Computed values

KLi3 (Fm-3m) was studied in WC, where its density of states within about 0.4 eV of the Fermi level equals 0.579 states/eV per atom.